Relaxed structures from a DFT study of the gas-phase protolysis Ir(cod)Cp + HI → Ir(cod)I + CpH; cod: 1,5-cyclooctadiene

They can include metastable forms and fragments. Learned potentials proposed many of the starting structures.

The products' complex (13 C, 18 H, 1 I and 1 Ir atoms, singlet), relaxed in ωB97X-D3(BJ):
33
pbc="F F F"
Ir 0.657 0.205 0.229
C -0.837 1.601 -0.534
H -0.573 2.604 -0.187
C -1.46 0.737 0.391
H -1.632 1.144 1.392
C -2.413 -0.379 -0.029
H -2.896 -0.107 -0.979
H -3.226 -0.455 0.709
C -1.698 -1.729 -0.147
H -2.247 -2.417 -0.818
H -1.679 -2.215 0.842
C -0.263 -1.584 -0.616
H 0.378 -2.442 -0.383
C 0.174 -0.768 -1.677
H 1.122 -1.053 -2.138
C -0.757 0.054 -2.563
H -1.698 -0.502 -2.703
H -0.299 0.128 -3.56
C -1.029 1.474 -2.032
H -2.05 1.802 -2.302
H -0.333 2.175 -2.512
C 1.171 -1.115 1.872
H 0.712 -2.098 1.969
C 2.371 -0.768 1.164
H 3.001 -1.513 0.674
C 2.906 0.519 1.789
H 3.451 0.348 2.738
C 1.53 1.151 1.997
H 1.374 2.196 2.274
C 0.64 0.105 2.4
H -0.291 0.2 2.957
I 2.352 1.611 -1.326
H 3.543 1.093 1.108

The reactants' complex (13 C, 18 H, 1 I and 1 Ir atoms, singlet), relaxed in ωB97X-D3(BJ):
33
pbc="F F F"
Ir 0.506 -0.185 0.529
C 0.079 -1.262 -1.222
H 0.883 -1.972 -1.455
C 0.34 0.109 -1.565
H 1.315 0.304 -2.027
C -0.77 1.068 -2.006
H -1.538 0.505 -2.561
H -0.352 1.788 -2.726
C -1.387 1.824 -0.818
H -2.466 2.006 -0.975
H -0.922 2.818 -0.736
C -1.165 1.093 0.497
H -1.188 1.745 1.38
C -1.584 -0.269 0.695
H -1.869 -0.545 1.717
C -2.3 -1.06 -0.401
H -2.859 -0.368 -1.051
H -3.057 -1.716 0.055
C -1.303 -1.894 -1.215
H -1.661 -2.064 -2.248
H -1.204 -2.89 -0.753
C 1.341 -1.473 2.166
H 0.869 -2.393 2.508
C 2.331 -1.357 1.145
H 2.738 -2.177 0.554
C 2.724 0.018 1.04
H 3.472 0.419 0.357
C 1.966 0.766 1.983
H 2.039 1.838 2.159
C 1.079 -0.147 2.653
H 0.382 0.114 3.448
I 2.161 3.357 -0.826
H 1.402 2.001 -0.301
